[r²SCAN+rVV10] a 4-layer stack of WS2 in AbA BcB CbC BaB stacking, sites lettered from the bottom, anions in capitals (remark: not checked against measurements): VBM at Γ relative to the vacuum level above = -5.405 eV, fraction of the VBM state localized on layer 1 from the bottom = 8 %, fraction of the VBM state localized on layer 2 from the bottom = 35 %, fraction of the VBM state localized on layer 3 from the bottom = 42 %, fraction of the VBM state localized on layer 4 from the bottom = 15 %, E_CBM(0.53 Γ→K) − E_vac (top side) = -4.112 eV
[optB86b-vdW] 0°-aligned H-MoTe2 homobilayer with the top layer's anions over the bottom layer's cations (AbA BcB), out-of-plane pressure of 8 GPa, stacking labeled bottom to top, anions in uppercase (remark: not checked against measurements): VBM relative to the vacuum level above = -4.380 eV, E_CBM w.r.t. the vacuum above the top surface = -4.124 eV
[rev-vdW-DF2] a bilayer of α-In2Se3 (fourfold side down) on α-In2Se3 (fourfold side up) in AcBbA BaAcB stacking, sites lettered from the bottom, anions in capitals (remark: not checked against measurements): VBM relative to the vacuum level above = -6.474 eV, E_CBM w.r.t. the vacuum above the top surface = -6.009 eV
[LDA] stack of MoSe2, MoSe2 and WSe2 (bottom to top) in AbA CaC BcB stacking, stacking listed bottom to top, anions in uppercase, layers strained to a common in-plane lattice constant (remark: not checked against measurements): VBM relative to the vacuum level above = -5.091 eV, E_CBM w.r.t. the vacuum above the top surface = -4.109 eV
[rev-vdW-DF2 with spin-orbit coupling] a parallel bilayer of MoS2 in AbA BcB stacking, at +2% biaxial strain, sites lettered from the bottom, anions in capitals (remark: not checked against measurements): VBM at Γ relative to the vacuum level above = -5.615 eV, fraction of the VBM state localized on layer 1 from the bottom = 46 %, fraction of the VBM state localized on layer 2 from the bottom = 54 %, E_C(K) − E_vac,top = -4.798 eV, proportion of the conduction-band-edge state localised in layer 1 from the bottom = 100 %, proportion of the conduction-band-edge state localised in layer 2 from the bottom = 0.00 %
[rev-vdW-DF2] 5-layer stack of WSe2 in AbA CaC AbA BcB CaC stacking, stacking written from the bottom layer up, anion sites capitalized (remark: not checked against measurements): VBM relative to the vacuum level above = -5.168 eV, E_CBM w.r.t. the vacuum above the top surface = -4.133 eV
[optB86b-vdW] 5-layer stack of BN in Ab Bc Ca Ac Ca stacking, stacking written from the bottom layer up, anion sites capitalized (remark: not checked against measurements): VBM relative to the vacuum level above = -5.718 eV, E_CBM w.r.t. the vacuum above the top surface = -1.761 eV
[rev-vdW-DF2 with spin-orbit coupling] a parallel bilayer of GaSe in AbbA BccB stacking, sites lettered from the bottom, anions in capitals (remark: not checked against measurements): valence-band maximum (VBM) energy referenced to the upper vacuum level, at a fraction 0.14 of the path from Γ to K = -5.657 eV, fraction of the VBM state localized on layer 1 from the bottom = 49 %, fraction of the VBM state localized on layer 2 from the bottom = 51 %, E_C(Γ) − E_vac,top = -4.304 eV, proportion of the conduction-band-edge state localised in layer 1 from the bottom = 50 %, proportion of the conduction-band-edge state localised in layer 2 from the bottom = 50 %
[LDA] two-dimensional GeSe monolayer with the SnS-type lattice, +2% armchair strain, transverse lattice parameter fixed, optimized from a polar starting geometry (remark: not checked against measurements): VBM relative to the vacuum level above = -4.532 eV, E_CBM w.r.t. the vacuum above the top surface = -3.665 eV
[HSE06 on r²SCAN+rVV10 geometries] vertical stack of GaSe-type monolayer AlTe (top) and polar monolayer α-In2Se3 (bottom), 1×1 on 1×1 cells, the polar layer strained to fit, the polar layer's dipole towards GaSe-type AlTe, which lies on its fourfold side (remark: not checked against measurements): VBM energy at 0.33 of the Γ→M path referenced to the vacuum level above = -5.572 eV, fraction of the VBM state localized on layer 1 from the bottom = 100 %, fraction of the VBM state localized on layer 2 from the bottom = 0.00 %, E_C(Γ) − E_vac,top = -3.931 eV, proportion of the conduction-band-edge state localised in layer 1 from the bottom = 90 %, proportion of the conduction-band-edge state localised in layer 2 from the bottom = 10 %
[LDA] a parallel bilayer of GaS in AbbA BccB stacking, sites lettered from the bottom, anions in capitals (remark: not checked against measurements): VBM relative to the vacuum level above = -6.076 eV, E_CBM w.r.t. the vacuum above the top surface = -4.118 eV
[LDA] a parallel bilayer of H-WTe2 on H-MoTe2 in AbA CaC stacking, sites lettered from the bottom, anions in capitals, strained to a common lattice (remark: not checked against measurements): VBM relative to the vacuum level above = -4.965 eV, E_CBM w.r.t. the vacuum above the top surface = -3.910 eV